{"compound": "aqueous [Mo(C3H2O4)(H2O)4]⁺", "system": "octahedral, quartet, ligand bound by 2 carboxyl O; ligand, in any protonation state: malonate", "method": "B3LYP-D4/C-PCM with no outer waters", "bond length from Mo to the ligand's carboxyl O [Å]": 2.046, "shortest bond length from Mo to water [Å]": 2.159, "longest bond length from Mo to water [Å]": 2.186}